Computed values

Calculations on an O atom (bonded to 2 Ga and 1 Zn; 3.05 Å from the defect) at interstitial H (charge -1; as H on metal; nearest metals Zn at 1.6 Å, Zn at 1.8 Å, Zn at 2.6 Å, Ga at 2.9 Å and Zn at 3.2 Å) in amorphous Ga-Zn-O with Ga:Zn = 1:5 with LAK on r²SCAN geometries (remark: such values missed their lab check; a learned potential made the glass; usually not the lowest form at this charge) yield a ¹⁷O QCC (C_Q) of 5.13 MHz.
Calculations on interstitial H (charge +1; 5.7 Å into the amorphous SiO2 from the interface; nearest its centre are H at 0.0 Å, O at 1.0 Å and O at 1.9 Å) in a stack of HfO2 on SiO2 (both amorphous) with PBEsol on HSE06 geometries (remark: atoms' shifts narrowly missed their lab check; one small model of the interface) yield a defect-induced ΔE_B(O 1s) (initial state, averaged over 3 atoms 3.0 Å from the defect center) of 0.81 eV, an initial-state Si 2p XPS shift produced by the defect at a single atomic site 3.0 Å from its center of 0.80 eV, an initial-state O 1s XPS shift produced by the defect at a single atomic site 3.1 Å from its center of 1.14 eV, an initial-state Si 2p XPS shift produced by the defect at a single atomic site 3.2 Å from its center of 0.78 eV, a defect-induced O 1s core-level binding energy shift (initial-state approximation, single atom at 3.2 Å from the defect centre, lower-valued of 2 groups there) of 0.53 eV and an initial-state ΔBE(O 1s) due to the defect (single atom, higher ΔBE of 2 site types 3.2 Å from defect center) of 1.16 eV.
With r2SCAN meta-GGA, we obtain for W [Im-3m] (under equibiaxial tensile strain in the (111) plane, relaxed along the normal) (remark: past the first instability in r2SCAN) a strain energy at 12% biaxial strain of 667.4 meV per atom, a strain energy at 14% biaxial strain of 870.2 meV per atom, a strain energy at 16% biaxial strain of 1086.1 meV per atom, a strain energy at 18% biaxial strain of 1310.9 meV per atom, a strain energy at 20% biaxial strain of 1540.4 meV per atom and a strain energy at 22% biaxial strain of 1771.2 meV per atom.
With LAK on r²SCAN geometries, we obtain for a Zn atom (bonded to 4 O; 2.78 Å from the defect) at an O vacancy (charge +2; the missing O was bonded to 1 Ga and 3 Zn; nearest metals Ga at 2.5 Å, Zn at 2.6 Å, Zn at 2.7 Å, Zn at 2.8 Å and Ga at 3.6 Å) in amorphous Ga-Zn oxide (Ga:Zn = 1:1) (remark: such values missed their lab check; a learned potential made the glass; includes a lasting rearrangement of the glass) a QCC C_Q for Zn-67 of 22.6 MHz.
With DD-r²SCAN, we obtain for interstitial H in zinc-blende InP [F-43m] (in its lowest form at each charge) a charge-state transition level (+1/-1) referenced to the VBM of 1.29 eV, a dε(+1/-1)/dP, referenced to the VBM of -40 meV/GPa and a pressure coefficient of E_C − ε(+1/-1) of 128 meV/GPa.
With HSE06 ΔSCF on r²SCAN geometries, we obtain for a Zn atom (with a share of the trapped electrons; neighbours O at 1.99, 2.00 and 2.02 Å; nearest metal Ga at 2.44 Å; 1.86 Å from the defect) at an O vacancy holding one H (charge -1; as H on metal; the missing O was bonded to 3 In and 1 Ga; nearest metals Ga at 1.5 Å, Zn at 1.9 Å, Ga at 2.2 Å, Zn at 3.2 Å and Ga at 3.3 Å) in amorphous InGaZnO4 (remark: not checked against measurements; a learned potential made the glass; metals trap two of the electrons, and in HSE06 such forms are almost never as stable as charge +1; without the cell's charged background, about 0.2 eV higher per unit of positive charge) a Zn 2p core-level binding energy shift relative to the Zn average in the defect-free film of -0.47 eV.
With RPBE//rev-vdW-DF2, we obtain for the conversion of adsorbed Ru(acac)3 and adsorbed atomic oxygen into adsorbed Ru(CH3C(O)CHC(CH2)O)(acac)2 and adsorbed OH on Ru(10-15) (acac: acetylacetonate) (remark: this method puts whole depositions too far uphill) a surface reaction energy ΔE, each adsorbate in its own cell of 0.15 eV.
Calculations on the O atom (of those within 4 Å) whose 1s level changes most at an O vacancy holding one H (charge -1; with two electrons trapped on metals) in amorphous mixed oxide of indium, gallium and zinc in the atomic proportions 2:1:3 with r²SCAN ΔSCF (remark: not checked against measurements; a learned potential made the glass; without the cell's charged background, about 0.2 eV higher per unit of positive charge; some sites may ionize in a larger cell; some sites include a lasting rearrangement of the glass; most sites are probably less stable than at charge +1) yield a site-averaged O 1s CLS (6 sites, site BE minus mean O BE in the defect-free film) of -0.26 eV, an O 1s binding energy minus its mean over O atoms in the defect-free film, lowest of 6 sites of -0.85 eV and a highest O 1s core-level shift among 6 sites, relative to the mean O 1s binding energy of the defect-free film of 0.27 eV.
With rev-vdW-DF2, we obtain for BH2N(C(CH3)(NCH3))(CH3) on Ni(111) an intra-adsorbate C–C bond length of 1.50 Å.
Calculations on the aqueous reaction HOOCCOOH + In(OH)2(OIn(OH)2(H2O))(H2O) → In(OH)2(OC(O)(C(O)(OH)))(H2O) + In(OH)3(H2O) (undissociated species, c = 1 mol/L, pure H2O as implicit solvent only) with LC-ωPBE-D3(BJ)/SMD//B3LYP-D4 (remark: checked against only a few measurements) yield a Gibbs free energy of reaction at 25 °C of -9.5 kJ mol⁻¹.
With r²SCAN+rVV10, we obtain for the removal of one surface atom as SiF4(g) on rearranged form of amorphous SiO2 with F, after replacing 2.8 O per nm² by 2 F each (1.45 nm² cell) (remark: not checked against measurements; an upper bound; one patch of a glass that a learned potential made) a lowest removal energy found among the sites, with any ligands supplied by the surface of 3.77 eV.
Calculations on the Ru_{i} defect in hawleyite (CdS) with HSE06 hybrid DFT yield a shortest Ru–S bond length, q = +3 of 2.39 Å, a shortest Ru–S bond length, q = +2 of 2.40 Å, a shortest Ru–S bond length, q = +1 of 2.50 Å and a shortest Ru–S bond length, q = 0 of 2.26 Å.
With transition-state theory on r²SCAN+rVV10, we obtain for one Xe atom in amorphous SiN:H containing 20 at.% hydrogen (modeled as Si44N62H26) (bottleneck of one cell, ring = 6 Si + 5 N + 1 H, d(bottleneck center–nearest atom) = 0.79 Å in the unperturbed host, guest–host d_min = 2.36 Å for Xe···H) (remark: not checked against measurements; the glass is a bond-switching model; bonds of the glass change; uncertain by an order of magnitude or more; a real film may be far more permeable) a base-10 logarithm of the gas permeability of that cell in mol/(m·s·Pa) at 25 °C in the dilute limit of -130.3, a base-10 logarithm of the gas permeability of that cell in mol/(m·s·Pa) at 200 °C in the dilute limit of -87.5 and a base-10 logarithm of the gas permeability of that cell in mol/(m·s·Pa) at 400 °C in the dilute limit of -65.8.
With ωB97M-V//ωB97X-D3(BJ), we obtain for gaseous GeClI3 (name: chlorotriiodogermane) (remark: not checked against measurements; probably a little low, as the bonds to iodine come out too short) a vertical electron affinity (VEA) of 1.58 eV and a vertical detachment energy (VDE) of the anion of 3.13 eV.
Calculations on an O atom (neighbours Zn at 2.00 Å (which has 4 O), Zn at 2.02 Å (5 O), In at 2.11 Å (6 O), In at 2.19 Å (6 O)) in amorphous In-Zn-O with In:Zn = 2:1 (quenched sample no. 1, free of defects) with LAK ΔSCF on r²SCAN geometries (remark: not checked against measurements; a learned potential made the glass) yield an O 1s core-level binding energy shift relative to the O average in the defect-free film of -0.14 eV.
Calculations on the reaction Ni(Me-amd)* → Ni(CH3NC(CH3)NCH2)* + H* on Al/Ni-terminated NiAl(110) (Me-amd: N,N'-dimethylacetamidinate) with optB88-vdW//rev-vdW-DF2 (remark: this method puts whole depositions too far uphill) yield a surface reaction energy ΔE, each adsorbate in its own cell of 0.52 eV.